Computed values

| Compound | Symmetry | Case | Method | Remark | Work function φ [eV] |
|---|---|---|---|---|---|
| CoNiGe | Pmc21 | (1 0 0) surface, 9.4 Å film | LDA | - | 4.9 |
| V6Au | - | (10-10) slab, about 10 Å thick ({541} on the underlying cubic axes), with Nb for the outermost V | BEEF-vdW | - | 4.3 |
| LaFe2Si | - | (11-20) film, about 8 Å thick (on the ordered crystal's own axes), with Ni for the outermost Fe | HSE06 | doubtful | 3.4 |
| Hf2TaS3Te3 | - | Bi substituting for Te (site 2 of 3) in a sheet, 1 in 9 | HSE12s | doubtful | 4.6 |
| CaAg2Ge2 | I4/mmm | (1 0 0) surface, 6.4 Å film | r2SCAN | - | 4.0 |
| La4Y4Sc | I4/mmm | (0 0 1) surface, 7.6 Å film | PBEsol | - | 2.9 |
| MgZr2Au3 | - | (101) film, about 12 Å thick ({301} on the underlying tetragonal axes), with Ag for the outermost Au | PBEsol | - | 3.9 |
| Lu5Ir2 | C2/c | (1 1 0) surface, 11.6 Å film | r2SCAN | - | 3.2 |